formula & case & theory & remark & adsorption energy before reaction (negative if bound) [eV] & E(product) − E(separated reactants) [eV] \\
\hline
otherwise hydrogen-covered silicon (111) surface & reaction PH3(g) → PH2* + H* (dissociative adsorption) at two neighbouring top atoms (bare Si and bare Si), surface cell area 1.15 nm² & HSE06-D3(BJ)//r2SCAN+rVV10 & not checked against measurements & -1.19 & -2.72 \\